DFT results

Task: estimate the DFT (PBEsol) result for a (11-20)-oriented Hf2Mg3 surface [R-3m, No. 166] (9.5 Å slab).
Answer: WF 3.5 eV